Relaxed structures from a DFT study of these cases:
- bis(diethylamino)silane adsorbed on a full inhibitor layer of butanethiol (bound by BuSH → C4H9S* + ½ H2; 6.1 per nm²) on bare Cu(111)
- the reaction SiH2(NEt2)2 → C8H21N2Si* + H* (by C-H scission; SiH2(NEt2)2 = bis(diethylamino)silane) at a full inhibitor layer of butanethiol (bound by BuSH → C4H9S* + ½ H2; 6.1 per nm²) on bare Cu(111)
- the reaction [C4H9S]* + SiH2(NEt2)2 → NEt2* + [C4H9S]SiH2(NEt2) (SiH2(NEt2)2 = bis(diethylamino)silane) at a full inhibitor layer of butanethiol (bound by BuSH → C4H9S* + ½ H2; 6.1 per nm²) on bare Cu(111)
- the reaction SiH2(NEt2)2 → SiH(NEt2)2* + H* (SiH2(NEt2)2 = bis(diethylamino)silane) at a full inhibitor layer of butanethiol (bound by BuSH → C4H9S* + ½ H2; 6.1 per nm²) on bare Cu(111)
- bis(diethylamino)silane adsorbed on a full inhibitor layer of butanethiol (bound by BuSH → C4H9S* + ½ H2; 6.1 per nm²), less one molecule per cell, on bare Cu(111)
- the reaction SiH2(NEt2)2 → C8H21N2Si* + H* (by C-H scission; SiH2(NEt2)2 = bis(diethylamino)silane) at a full inhibitor layer of butanethiol (bound by BuSH → C4H9S* + ½ H2; 6.1 per nm²), less one molecule per cell, on bare Cu(111)
- the reaction [C4H9S]* + SiH2(NEt2)2 → NEt2* + [C4H9S]SiH2(NEt2) (SiH2(NEt2)2 = bis(diethylamino)silane) at a full inhibitor layer of butanethiol (bound by BuSH → C4H9S* + ½ H2; 6.1 per nm²), less one molecule per cell, on bare Cu(111)

They can include metastable forms and reference structures, such as a clean host or a free molecule. Learned potentials proposed many of the starting structures, and made any amorphous part.

A slab (C32Cu108H72S8), relaxed in r2SCAN+rVV10 with the first 54 atoms held:
220
Lattice="13.0813 0 0 -6.5407 11.3288 0 0 0 27.5" pbc="T T F"
Cu 2.907 0 6
Cu 7.267 0 6
Cu 11.628 0 6
Cu 0.727 1.259 6
Cu 5.087 1.259 6
Cu 9.448 1.259 6
Cu -1.454 2.518 6
Cu 2.907 2.518 6
Cu 7.267 2.518 6
Cu 0.727 3.776 6
Cu 5.087 3.776 6
Cu 9.448 3.776 6
Cu -1.454 5.035 6
Cu 2.907 5.035 6
Cu 7.267 5.035 6
Cu -3.634 6.294 6
Cu 0.727 6.294 6
Cu 5.087 6.294 6
Cu -1.454 7.553 6
Cu 2.907 7.553 6
Cu 7.267 7.553 6
Cu -3.634 8.811 6
Cu 0.727 8.811 6
Cu 5.087 8.811 6
Cu -5.814 10.07 6
Cu -1.453 10.07 6
Cu 2.907 10.07 6
Cu 1.454 0 8.055
Cu 5.814 0 8.055
Cu 10.174 0 8.055
Cu -0.727 1.259 8.055
Cu 3.634 1.259 8.055
Cu 7.994 1.259 8.055
Cu 1.454 2.518 8.055
Cu 5.814 2.518 8.055
Cu 10.174 2.518 8.055
Cu -0.727 3.776 8.055
Cu 3.634 3.776 8.055
Cu 7.994 3.776 8.055
Cu -2.907 5.035 8.055
Cu 1.454 5.035 8.055
Cu 5.814 5.035 8.055
Cu -0.727 6.294 8.055
Cu 3.634 6.294 8.055
Cu 7.994 6.294 8.055
Cu -2.907 7.553 8.055
Cu 1.454 7.553 8.055
Cu 5.814 7.553 8.055
Cu -5.087 8.811 8.055
Cu -0.727 8.811 8.055
Cu 3.634 8.811 8.055
Cu -2.907 10.07 8.055
Cu 1.454 10.07 8.055
Cu 5.814 10.07 8.055
Cu 6.529 1.24 10.13
Cu 2.167 1.253 10.126
Cu 10.888 1.259 10.14
Cu -0.011 2.512 10.083
Cu 4.361 2.512 10.125
Cu 8.711 2.512 10.075
Cu 2.192 3.738 10.102
Cu 6.528 3.754 10.099
Cu 10.894 3.767 10.122
Cu -0.025 5.026 10.097
Cu 4.365 5.023 10.106
Cu 8.692 5.031 10.112
Cu -2.196 6.277 10.097
Cu 2.191 6.3 10.09
Cu 6.534 6.303 10.082
Cu -0.005 7.543 10.081
Cu 4.361 7.538 10.1
Cu 8.725 7.529 10.105
Cu -2.195 8.803 10.118
Cu 2.176 8.803 10.133
Cu 6.523 8.816 10.134
Cu -4.37 10.059 10.087
Cu 0.001 10.061 10.113
Cu 4.362 10.081 10.089
Cu -6.534 11.318 10.107
Cu -2.174 11.306 10.116
Cu 2.181 11.311 10.101
Cu 7.262 2.581 12.129
Cu 0.761 3.803 12.1
Cu 9.397 3.756 12.104
Cu 2.897 5.011 12.097
Cu 7.223 5.051 12.129
Cu 0.762 6.268 12.097
Cu 5.102 6.339 12.144
Cu -1.458 7.501 12.091
Cu 7.262 7.526 12.121
Cu -3.624 8.799 12.144
Cu 5.066 8.813 12.149
Cu 2.932 10.12 12.144
Cu -3.659 11.297 12.096
Cu 5.09 11.296 12.143
Cu 5.122 1.244 12.164
Cu 0.72 1.297 12.155
Cu 9.441 1.278 12.15
Cu 2.886 2.55 12.225
Cu -1.45 2.6 12.172
Cu 5.083 3.747 12.185
Cu -1.361 5.056 12.189
Cu 9.43 6.29 12.188
Cu 2.913 7.452 12.178
Cu 0.772 8.764 12.153
Cu -5.823 10.116 12.178
Cu -1.459 10.073 12.182
Cu 0.743 11.26 12.154
S 7.855 1.314 13.904
S 12.29 1.264 13.918
S -2.809 5.038 13.901
S 3.436 8.814 13.932
S -5.038 8.889 13.937
S -0.627 8.867 13.921
S 3.742 1.325 13.95
S 5.481 5.115 13.992
H 7.526 4.318 15.031
H 7.474 6.09 14.958
H 5.409 8.022 15.087
H 9.749 2.126 15.166
C 6.892 5.194 15.193
H 5.233 9.782 15.201
H 1.088 10.011 15.161
H -3.6 10.359 15.202
H 9.54 0.375 15.336
H 1.056 0.493 15.262
C 9.016 1.336 15.347
H 0.928 2.259 15.287
H 5.439 2.371 15.295
H -1.739 6.69 15.269
H -3.057 8.683 15.29
C 4.7 8.83 15.284
C 0.36 1.329 15.371
C -3.932 9.33 15.359
C 0.053 9.755 15.394
C 4.368 2.216 15.452
H 3.876 3.19 15.467
C -2.504 5.939 15.48
H -0.526 10.677 15.481
H -3.44 6.446 15.734
H -1.165 4.467 16.275
H 0.579 8 16.505
H 12.03 0.339 16.644
H 4.599 0.448 16.647
C 8.241 1.553 16.634
H 7.758 2.537 16.602
C -2.082 4.984 16.58
C 6.325 5.239 16.601
C 4.01 8.671 16.627
C -0.055 8.886 16.63
H 7.431 0.82 16.705
C -0.442 1.251 16.656
C 4.085 1.414 16.706
H -1.15 2.086 16.691
H 10.23 4.212 16.703
H 5.652 6.1 16.69
H 3.499 7.701 16.658
H 7.943 8.147 16.677
H -1.082 8.524 16.731
C -4.681 9.144 16.662
H 3.23 9.436 16.724
H -5.517 9.851 16.708
H 3.015 1.189 16.759
H 5.706 4.353 16.768
H 8.03 6.192 17.516
H 8.061 4.447 17.606
C 7.397 5.314 17.685
H 5.772 8.047 17.7
H 1.174 0.464 17.841
H 9.934 2.193 17.799
H -1.059 6.443 17.778
H -2.964 8.584 17.823
C 4.975 8.79 17.802
H 5.473 9.764 17.76
H 1.358 10.015 17.803
H 9.626 0.475 17.882
C 0.43 1.266 17.909
C 9.129 1.454 17.87
H 1 2.202 17.943
H 5.589 2.354 17.924
C -1.857 5.707 17.905
C -3.783 9.309 17.883
C 0.336 9.633 17.902
H -3.312 10.297 17.859
C 4.515 2.143 17.976
H 4.012 3.116 18.019
H -0.308 10.515 18.006
H -2.76 6.272 18.165
H -0.602 4.188 18.806
C -1.505 4.757 19.04
C 6.794 5.377 19.083
H 0.872 7.888 19.07
C 4.281 8.627 19.146
H 12.17 0.146 19.197
H 4.725 0.389 19.243
C -0.377 1.1 19.191
C 4.212 1.356 19.245
C 8.358 1.659 19.167
H 7.896 2.65 19.194
H -2.315 4.044 19.216
H 6.173 6.269 19.201
H 3.8 7.648 19.223
C 0.231 8.77 19.151
C -4.535 9.124 19.195
H 7.558 0.921 19.269
H 3.141 1.158 19.341
H 11.96 1.891 19.293
H 6.155 4.509 19.271
H 8.112 8.122 19.259
H -0.794 8.42 19.301
H 3.503 9.384 19.28
H -5.355 9.842 19.285
H 7.565 5.4 19.856
H 9.009 1.572 20.039
H -1.326 5.295 19.973
H 4.983 8.721 19.977
H 0.533 9.319 20.045
H 0.265 1.128 20.074
H 4.534 1.898 20.137
H -3.877 9.259 20.056

A slab (C40Cu108H94N2S8Si), relaxed in r2SCAN+rVV10 with the first 54 atoms held:
253
Lattice="13.0813 0 0 -6.5407 11.3288 0 0 0 30" pbc="T T F"
Cu 2.907 0 6
Cu 7.267 0 6
Cu 11.628 0 6
Cu 0.727 1.259 6
Cu 5.087 1.259 6
Cu 9.448 1.259 6
Cu -1.454 2.518 6
Cu 2.907 2.518 6
Cu 7.267 2.518 6
Cu 0.727 3.776 6
Cu 5.087 3.776 6
Cu 9.448 3.776 6
Cu -1.454 5.035 6
Cu 2.907 5.035 6
Cu 7.267 5.035 6
Cu -3.634 6.294 6
Cu 0.727 6.294 6
Cu 5.087 6.294 6
Cu -1.454 7.553 6
Cu 2.907 7.553 6
Cu 7.267 7.553 6
Cu -3.634 8.811 6
Cu 0.727 8.811 6
Cu 5.087 8.811 6
Cu -5.814 10.07 6
Cu -1.453 10.07 6
Cu 2.907 10.07 6
Cu 1.454 0 8.056
Cu 5.814 0 8.056
Cu 10.174 0 8.056
Cu -0.727 1.259 8.056
Cu 3.634 1.259 8.056
Cu 7.994 1.259 8.056
Cu 1.454 2.518 8.056
Cu 5.814 2.518 8.056
Cu 10.174 2.518 8.056
Cu -0.727 3.776 8.056
Cu 3.634 3.776 8.056
Cu 7.994 3.776 8.056
Cu -2.907 5.035 8.056
Cu 1.454 5.035 8.056
Cu 5.814 5.035 8.056
Cu -0.727 6.294 8.056
Cu 3.634 6.294 8.056
Cu 7.994 6.294 8.056
Cu -2.907 7.553 8.056
Cu 1.454 7.553 8.056
Cu 5.814 7.553 8.056
Cu -5.087 8.811 8.056
Cu -0.727 8.811 8.056
Cu 3.634 8.811 8.056
Cu -2.907 10.07 8.056
Cu 1.454 10.07 8.056
Cu 5.814 10.07 8.056
Cu 6.523 1.245 10.129
Cu 10.891 1.239 10.144
Cu 2.165 1.255 10.126
Cu -0.003 2.511 10.08
Cu 4.359 2.508 10.102
Cu 8.71 2.509 10.067
Cu -2.169 3.774 10.105
Cu 2.19 3.756 10.108
Cu 6.535 3.758 10.096
Cu -0.008 5.043 10.098
Cu 4.368 5.032 10.104
Cu 8.702 5.029 10.087
Cu -2.18 6.278 10.096
Cu 2.181 6.31 10.124
Cu 6.528 6.3 10.084
Cu 0.006 7.528 10.104
Cu 4.326 7.537 10.141
Cu 8.723 7.532 10.102
Cu -2.198 8.802 10.12
Cu 6.531 8.808 10.118
Cu -4.372 10.061 10.096
Cu 0 10.054 10.104
Cu 4.36 10.076 10.09
Cu -2.18 11.305 10.106
Cu 2.168 11.314 10.078
Cu 6.534 11.307 10.133
Cu 2.177 8.779 10.161
Cu 9.427 1.263 12.135
Cu -1.47 2.551 12.127
Cu 7.26 2.574 12.133
Cu 5.078 3.743 12.143
Cu 9.434 3.737 12.062
Cu 0.752 3.773 12.102
Cu 2.938 5.045 12.094
Cu 7.3 5.041 12.109
Cu -3.619 6.295 12.134
Cu 5.079 6.342 12.149
Cu -1.451 7.512 12.098
Cu 7.273 7.511 12.114
Cu 5.103 8.782 12.105
Cu 2.861 10.105 12.08
Cu -3.651 11.294 12.1
Cu 0.712 11.27 12.141
Cu 0.731 1.272 12.157
Cu 5.098 1.252 12.152
Cu 2.887 2.579 12.203
Cu -1.392 5.039 12.236
Cu 0.789 6.265 12.218
Cu -3.622 8.794 12.167
Cu 0.742 8.767 12.159
Cu -5.805 10.093 12.194
Cu -1.472 10.091 12.165
Cu 5.06 11.258 12.232
Cu 2.858 7.432 12.739
H 0.062 4.926 13.077
S -0.713 1.289 13.923
S 7.912 1.339 13.902
S 3.701 1.366 13.936
S 5.919 5.114 13.874
S 10.122 5.076 13.906
S -0.684 8.941 13.929
S 3.889 9.222 13.901
S -5.019 8.883 13.978
H 1.064 6.031 14.393
C 1.97 6.637 14.435
H 3.494 5.122 14.636
H 1.687 7.585 14.901
H 9.676 2.468 15.105
H 1.902 3.778 15.139
H 5.585 2.205 15.187
H 7.627 6.143 15.195
H 1.172 9.798 15.22
H 9.742 0.711 15.321
C 9.078 1.579 15.321
C 3.026 5.897 15.251
H -1.659 6.546 15.3
H -3.884 10.541 15.325
H -0.257 10.832 15.332
H 0.727 0.03 15.366
H 1.099 1.749 15.431
C 4.514 2.157 15.399
H 7.595 4.383 15.385
C 6.978 5.284 15.378
C -2.654 6.11 15.403
H -3.384 6.921 15.368
H -3.058 8.99 15.37
C -4.037 9.466 15.442
C 0.089 9.798 15.375
H 5.567 9.982 15.405
C 0.288 1.023 15.46
H 4.127 3.175 15.465
H 3.834 6.582 15.52
H 5.394 8.23 15.471
C 4.84 9.172 15.477
H -0.391 3.727 15.663
H -0.01 5.396 16.056
C 1.691 4.084 16.172
C 0.203 4.361 16.323
N 2.55 5.22 16.469
H 4.668 0.373 16.595
C 8.293 1.703 16.614
H 7.658 2.594 16.566
H -2.147 4.411 16.607
H 3.399 10.264 16.634
H 11.769 0.352 16.719
H 7.613 0.851 16.704
C -0.574 1.158 16.703
H 3.135 1.21 16.749
C 4.217 1.37 16.66
H -1.151 2.084 16.654
H 5.395 4.677 16.719
H 9.261 4.872 16.692
C -2.809 5.275 16.655
C 6.177 5.44 16.661
H 5.659 6.403 16.655
H 8.12 8.032 16.748
H 0.041 8.077 16.659
H 3.17 8.532 16.672
C -4.761 9.111 16.729
H -1.401 9.073 16.728
C -0.31 9.115 16.667
C 3.939 9.311 16.689
H 7.338 9.591 16.744
H 1.976 3.242 16.811
H -0.122 4.208 17.357
H 9.853 0.9 17.845
C 9.189 1.769 17.846
H 5.784 2.334 17.776
H 9.842 2.645 17.775
H 7.845 6.144 17.814
H 1.335 9.835 17.85
H -0.06 10.891 17.839
C 4.721 2.103 17.898
H 4.204 3.068 17.95
H 7.632 4.412 17.85
C 7.086 5.36 17.884
C -2.523 6.076 17.919
H -1.51 6.49 17.857
H 1.561 7.229 17.93
C 0.241 9.84 17.889
C 0.241 1.135 17.994
H 0.986 1.938 17.966
Si 2.483 6.058 17.966
H -3.193 6.94 17.959
H 5.257 8.282 18.041
H -2.999 9.029 17.954
C 4.723 9.237 17.998
C -3.981 9.508 17.978
H 5.497 10.01 17.998
H -3.784 10.583 17.96
H 0.807 0.201 18.051
H 3.852 6.573 18.207
H 5.042 0.368 19.158
C -0.62 1.295 19.241
C 4.511 1.32 19.185
C 8.415 1.807 19.157
H -1.14 2.257 19.234
H 7.758 2.68 19.213
H -2.017 4.382 19.171
C -2.68 5.25 19.188
C 6.376 5.466 19.224
H 0.047 5.962 19.169
C -0.23 9.241 19.206
C 3.847 9.396 19.234
H 3.334 10.362 19.234
H 11.701 0.514 19.305
H 7.787 0.919 19.269
H 3.453 1.101 19.346
H 9.381 4.879 19.293
N 1.937 5.127 19.31
H 5.816 6.399 19.316
H 8.201 8.051 19.314
H 0.032 8.185 19.263
H 3.078 8.621 19.275
C -4.695 9.128 19.269
H -1.315 9.319 19.313
H 5.671 4.645 19.357
H 7.417 9.627 19.351
H 3.734 4.138 19.615
C 0.653 5.453 19.92
H 9.092 1.848 20.013
H 7.094 5.424 20.048
H 4.873 1.875 20.054
H -2.44 5.834 20.08
H 4.439 9.333 20.149
H -4.104 9.402 20.146
H 0.225 9.746 20.062
H -0.02 1.246 20.151
H 1.873 2.538 20.155
H 0.112 4.531 20.165
C 2.873 4.451 20.206
C 2.277 3.232 20.893
H 3.262 5.142 20.971
H 1.319 7.238 20.953
C 0.753 6.328 21.166
H 3.044 2.714 21.471
H -0.243 6.619 21.509
H 1.473 3.501 21.579
H 1.248 5.809 21.989

A slab (C40Cu108H94N2S8Si), relaxed in r2SCAN+rVV10 with the first 54 atoms held:
253
Lattice="13.0813 0 0 -6.5407 11.3288 0 0 0 30" pbc="T T F"
Cu 2.907 0 6
Cu 7.267 0 6
Cu 11.628 0 6
Cu 0.727 1.259 6
Cu 5.087 1.259 6
Cu 9.448 1.259 6
Cu -1.454 2.518 6
Cu 2.907 2.518 6
Cu 7.267 2.518 6
Cu 0.727 3.776 6
Cu 5.087 3.776 6
Cu 9.448 3.776 6
Cu -1.454 5.035 6
Cu 2.907 5.035 6
Cu 7.267 5.035 6
Cu -3.634 6.294 6
Cu 0.727 6.294 6
Cu 5.087 6.294 6
Cu -1.454 7.553 6
Cu 2.907 7.553 6
Cu 7.267 7.553 6
Cu -3.634 8.811 6
Cu 0.727 8.811 6
Cu 5.087 8.811 6
Cu -5.814 10.07 6
Cu -1.453 10.07 6
Cu 2.907 10.07 6
Cu 1.454 0 8.056
Cu 5.814 0 8.056
Cu 10.174 0 8.056
Cu -0.727 1.259 8.056
Cu 3.634 1.259 8.056
Cu 7.994 1.259 8.056
Cu 1.454 2.518 8.056
Cu 5.814 2.518 8.056
Cu 10.174 2.518 8.056
Cu -0.727 3.776 8.056
Cu 3.634 3.776 8.056
Cu 7.994 3.776 8.056
Cu -2.907 5.035 8.056
Cu 1.454 5.035 8.056
Cu 5.814 5.035 8.056
Cu -0.727 6.294 8.056
Cu 3.634 6.294 8.056
Cu 7.994 6.294 8.056
Cu -2.907 7.553 8.056
Cu 1.454 7.553 8.056
Cu 5.814 7.553 8.056
Cu -5.087 8.811 8.056
Cu -0.727 8.811 8.056
Cu 3.634 8.811 8.056
Cu -2.907 10.07 8.056
Cu 1.454 10.07 8.056
Cu 5.814 10.07 8.056
Cu 6.521 1.245 10.132
Cu 10.893 1.236 10.143
Cu 2.167 1.253 10.125
Cu -0.004 2.51 10.075
Cu 4.359 2.507 10.101
Cu 8.708 2.509 10.066
Cu -2.17 3.774 10.106
Cu 2.189 3.755 10.106
Cu 6.536 3.756 10.097
Cu -0.008 5.045 10.102
Cu 4.369 5.03 10.103
Cu 8.702 5.028 10.087
Cu -2.18 6.277 10.097
Cu 2.179 6.308 10.123
Cu 6.53 6.298 10.084
Cu 0.005 7.528 10.106
Cu 4.324 7.536 10.142
Cu 8.725 7.53 10.102
Cu -2.198 8.802 10.12
Cu 6.534 8.805 10.115
Cu -4.371 10.06 10.097
Cu 0 10.055 10.106
Cu 4.359 10.075 10.092
Cu -2.18 11.304 10.104
Cu 2.166 11.315 10.075
Cu 6.532 11.305 10.132
Cu 2.174 8.778 10.162
Cu 0.733 1.269 12.146
Cu 9.43 1.263 12.128
Cu -1.47 2.548 12.121
Cu 7.259 2.565 12.14
Cu 5.08 3.733 12.144
Cu 9.431 3.733 12.064
Cu 0.751 3.771 12.1
Cu 2.941 5.041 12.09
Cu 7.301 5.034 12.111
Cu -3.617 6.288 12.138
Cu 5.085 6.337 12.146
Cu -1.453 7.508 12.1
Cu 7.279 7.503 12.114
Cu 5.113 8.778 12.099
Cu 2.85 10.11 12.077
Cu -3.648 11.293 12.104
Cu 0.708 11.28 12.148
Cu 5.09 1.249 12.156
Cu 2.886 2.58 12.201
Cu -1.392 5.036 12.242
Cu 0.79 6.265 12.232
Cu -3.623 8.791 12.167
Cu 0.728 8.775 12.164
Cu -5.802 10.093 12.188
Cu -1.475 10.092 12.163
Cu 5.057 11.252 12.245
Cu 2.865 7.458 12.633
H 0.063 4.915 13.079
S -0.691 1.294 13.915
S 7.953 1.341 13.915
S 3.68 1.364 13.941
S 5.907 5.088 13.867
S 10.111 5.059 13.913
S -0.717 8.934 13.931
S 3.905 9.248 13.887
S -5.043 8.864 13.967
H 1.023 6.121 14.355
C 1.957 6.688 14.353
H 3.44 5.125 14.562
H 1.723 7.652 14.809
H 9.71 2.492 15.107
H 1.86 3.811 15.084
H 9.857 0.731 15.25
H 5.619 2.077 15.189
C 2.998 5.922 15.169
H 7.646 6.015 15.216
H 1.139 9.773 15.237
H 0.751 0.015 15.335
C 9.158 1.569 15.306
H -1.746 6.56 15.34
H -3.902 10.489 15.341
H -0.282 10.818 15.348
C 0.325 1.013 15.437
H 1.145 1.729 15.401
C 4.549 2.082 15.413
H 7.496 4.261 15.426
C 6.94 5.201 15.393
C -2.726 6.086 15.427
H 3.826 6.589 15.427
H -3.482 6.871 15.39
H -3.089 8.929 15.372
C -4.064 9.414 15.445
C 0.055 9.78 15.385
H 5.57 10.012 15.405
H 4.216 3.118 15.502
H 5.385 8.262 15.48
C 4.838 9.208 15.474
H -0.431 3.733 15.634
H -0.065 5.42 15.956
C 1.649 4.131 16.112
C 0.161 4.399 16.264
N 2.5 5.278 16.392
H 4.469 0.225 16.499
C 8.403 1.609 16.621
H 7.696 2.446 16.6
H -2.193 4.38 16.607
C 6.117 5.429 16.65
H 5.678 6.431 16.624
H -0.022 8.043 16.643
H 3.389 10.311 16.616
H 11.808 0.368 16.71
H 7.8 0.701 16.708
C -0.516 1.154 16.692
C 4.223 1.281 16.659
H -1.07 2.095 16.663
H 5.272 4.734 16.683
H 9.21 4.822 16.717
C -2.864 5.236 16.672
H 8.077 7.972 16.736
H 3.158 8.578 16.659
C -4.799 9.051 16.723
H -1.452 9.055 16.717
C -0.36 9.085 16.665
C 3.927 9.358 16.678
H 7.302 9.535 16.734
H 3.142 1.316 16.844
H 1.942 3.298 16.761
H -0.153 4.287 17.306
H 6.044 1.648 17.73
H 10.02 0.904 17.844
C 9.306 1.731 17.844
H 9.904 2.644 17.767
C 4.974 1.8 17.88
H 1.119 1.85 17.894
H 4.843 2.885 17.948
H 7.442 4.291 17.894
C 6.968 5.279 17.908
C -2.57 6.026 17.942
H 7.785 6.005 17.876
Si 2.433 6.116 17.888
H -1.561 6.449 17.875
H 1.475 7.254 17.943
C 0.186 9.781 17.907
H 1.281 9.758 17.882
H -0.097 10.837 17.875
H 0.834 0.133 18.021
C 0.326 1.099 17.963
H -3.248 6.883 17.998
H 5.243 8.331 18.031
H -3.044 8.959 17.955
C 4.706 9.284 17.989
C -4.025 9.439 17.978
H 5.477 10.06 17.994
H -3.828 10.515 17.965
H 3.791 6.683 18.061
H 3.406 3.753 18.871
H 4.675 0.049 19.116
C 4.539 1.129 19.174
C -0.476 1.337 19.236
C 8.537 1.729 19.159
H -0.964 2.315 19.211
H 7.832 2.563 19.215
H -2.015 4.341 19.188
N 1.919 5.141 19.202
C -2.705 5.188 19.205
C 6.201 5.445 19.211
H -0.055 8.104 19.248
C -0.31 9.162 19.205
C 3.828 9.435 19.225
H 3.311 10.399 19.228
H 7.961 0.807 19.277
H 5.389 4.72 19.285
H 9.365 4.785 19.305
H -0.008 5.924 19.332
H 5.757 6.44 19.293
H 8.149 7.979 19.305
H 3.066 8.655 19.264
C -4.744 9.056 19.264
H -1.396 9.24 19.295
H 7.369 9.557 19.345
H 11.824 0.585 19.367
H 3.482 1.314 19.381
H 1.937 3.077 19.547
C 2.62 3.939 19.607
H 5.121 1.49 20.025
H 9.216 1.811 20.011
C 0.743 5.482 19.992
H 0.166 1.305 20.119
H 6.858 5.299 20.073
H -2.487 5.774 20.101
H -4.155 9.325 20.144
H 4.42 9.372 20.141
H 0.132 9.649 20.077
H 0.301 4.551 20.371
H 1.47 7.358 20.784
C 3.228 3.982 21.006
H 3.854 4.869 21.129
H 3.841 3.097 21.181
C 0.998 6.444 21.151
H 0.056 6.722 21.632
H 2.453 4.001 21.773
H 1.654 6.012 21.905
